DFT results

AgCuZnSiTe4 in I-4, no. 82, gallium atom occupying a silicon lattice site (Ga_Si), sublattice concentration 1/4 by r²SCAN → substitution energy E_sub -0.85 eV
La2TaIr3Si4 in P-4m2, no. 115, niobium atom occupying a tantalum lattice site (Nb_Ta), sublattice concentration 1/4 by MS1 (remark: doubtful: it includes the strain energy of another functional's geometry) → substitution energy E_sub -0.14 eV
Ni5Al in Cmmm, Sn substituting for Al, 1 in 6 by PBEsol → substitution energy E_sub 1.22 eV
CdZnS2 in I-4m2, no. 119, tellurium atom occupying a sulfur lattice site (Te_S) (next to 2 Cd and 2 Zn), sublattice concentration 1/16 by MS-B86bl (remark: doubtful: it includes the strain energy of another functional's geometry) → substitution energy E_sub 0.74 eV
α-silver aluminate, zinc atom occupying a silver lattice site (Zn_Ag), sublattice concentration 1/7 by LDA (remark: doubtful: it includes the strain energy of another functional's geometry) → substitution energy E_sub -0.05 eV
CsBeBr3 in R3m, no. 160, chlorine atom occupying a bromine lattice site (Cl_Br), sublattice concentration 1/27 by r2SCAN+D3(BJ)-ATM → substitution energy E_sub -0.46 eV
Cr4ZnC2P in P-6m2, no. 187, indium atom occupying a zinc lattice site (In_Zn), sublattice concentration 1/4 by vdW-DF-cx (remark: doubtful: it includes the strain energy of another functional's geometry) → substitution energy E_sub 0.52 eV
titanium aluminum carbide 312 in P63/mmc, no. 194, phosphorus atom occupying a carbon lattice site (P_C), sublattice concentration 1/16 by r2SCAN+SOC → substitution energy E_sub 1.24 eV
Sr2Ca6Ir in Fm-3m, no. 225, lanthanum atom occupying a calcium lattice site (La_Ca), sublattice concentration 1/24 by BEEF-vdW (remark: doubtful: it includes the strain energy of another functional's geometry) → substitution energy E_sub -0.14 eV
TiTaMo2 in P4/mmm, no. 123, vanadium atom occupying a tantalum lattice site, sublattice concentration 1/8 by r²SCAN → substitution energy E_sub 0.24 eV
Mg2Zn2STe3 in Pm, As substituting for S, 1 in 4 by SevenNet-l3i5 (machine-learned potential) → substitution energy E_sub 1.52 eV
TiNbCAs in P-6m2, no. 187, silicon atom occupying an arsenic lattice site (Si_As) (next to 6 Ti), sublattice concentration 1/8 by r²SCAN → substitution energy E_sub 1.39 eV
Ni2Zr2Ge3 in P21/m, Mn substituting for Ni, 1 in 8 by LDA (remark: doubtful: it includes the strain energy of another functional's geometry) → substitution energy E_sub 0.71 eV
Sr2ScIr4Ge3 in P-4m2, no. 115, antimony atom occupying a germanium lattice site (Sb_Ge) (4-fold site), sublattice concentration 1/12 by PBEsol → substitution energy E_sub -0.27 eV
RhNiAl2 in P4/mmm, no. 123, germanium atom occupying an aluminum lattice site (Ge_Al) (site 1 of 2), sublattice concentration 1/12 by LDA (remark: doubtful: it includes the strain energy of another functional's geometry) → substitution energy E_sub 1.30 eV
Na2SrSnCl6 in R3, no. 146, potassium atom occupying a sodium lattice site (K_Na) (site 1 of 2), sublattice concentration 1/8 by r²SCAN → substitution energy E_sub -0.18 eV
Nb3Cr3C in Fd-3m, no. 227, hafnium atom occupying a niobium lattice site (Hf_Nb), sublattice concentration 1/12 by PET-OMat-S (machine-learned potential) → substitution energy E_sub -0.24 eV
BaV2P2 in I4/mmm, no. 139, chromium atom occupying a vanadium lattice site (Cr_V), sublattice concentration 1/10 by HSE06 → substitution energy E_sub 1.68 eV
CuAl2-type iron digermanide, chromium atom occupying an iron lattice site (Cr_Fe), sublattice concentration 1/8 by r²SCAN (remark: doubtful) → substitution energy E_sub 0.12 eV
TaWS2Se2 in R3m, no. 160, chlorine atom occupying a selenium lattice site (Cl_Se) (next to 3 W), sublattice concentration 1/8 by r2SCAN+D3(BJ) → substitution energy E_sub 0.50 eV
Ba5Sr5Mg2 in C2/m, no. 12, sodium atom occupying a strontium lattice site (Na_Sr) (13-fold site), sublattice concentration 1/15 by PET-MAD-S 1.6 (machine-learned potential) → substitution energy E_sub 0.19 eV
PtPd9Ag2 in P4/mmm, no. 123, cadmium atom occupying a silver lattice site (Cd_Ag), sublattice concentration 1/4 by r²SCAN → substitution energy E_sub -1.11 eV
K2PbHgCl6 in R3, no. 146, barium atom occupying a potassium lattice site (Ba_K) (site 2 of 2), sublattice concentration 1/6 by r2SCAN+rVV10 (remark: doubtful: it includes the strain energy of another functional's geometry) → substitution energy E_sub -2.12 eV
Ruddlesden-Popper barium orthostannate, scandium atom occupying a barium lattice site (Sc_Ba), sublattice concentration 1/10 by r²SCAN (remark: doubtful: a missing or small moment may come from starting with too little spin, or none) → substitution energy E_sub 1.32 eV
Y2ZnMnO6 in C2/m, no. 12, vanadium atom occupying a manganese lattice site, sublattice concentration 1/4 by r²SCAN → substitution energy E_sub -1.36 eV
1T-TiTe2 in P-3m1, Ir substituting for Ti, 1 in 9 by HSE06 (remark: doubtful: it includes the strain energy of another functional's geometry) → substitution energy E_sub 1.58 eV
SrCu2O3 in Cmmm, Se substituting for O (6-fold site), 1 in 18 by PBEsol → substitution energy E_sub 3.73 eV
Bi2OS2 in Cmc21, no. 36, tin atom occupying a bismuth lattice site (Sn_Bi) (3-fold site), sublattice concentration 1/12 by MACE-MPA-0 (machine-learned potential) (remark: doubtful: it relaxed to a cell whose proportions differ from the given one's by over 8%) → substitution energy E_sub -0.13 eV
La3Ga3Al8 in Immm, no. 71, tin atom occupying a gallium lattice site (Sn_Ga) (10-fold site), sublattice concentration 1/9 by PBEsol → substitution energy E_sub 0.36 eV
Ru3Rh2CoAl6 in C2/m, no. 12, palladium atom occupying a ruthenium lattice site (Pd_Ru) (site 1 of 2), sublattice concentration 1/6 by SOGGA (remark: doubtful: it includes the strain energy of another functional's geometry) → substitution energy E_sub -0.83 eV
Rb2ZnGeSe4 in I-42m, Li substituting for Zn, 1 in 4 by r2SCAN+D3(BJ) → substitution energy E_sub 0.33 eV
magnesium telluride in F-43m, no. 216, bismuth atom occupying a magnesium lattice site (Bi_Mg), sublattice concentration 1/16 by PBEsol+D3(BJ) (remark: doubtful) → substitution energy E_sub 3.18 eV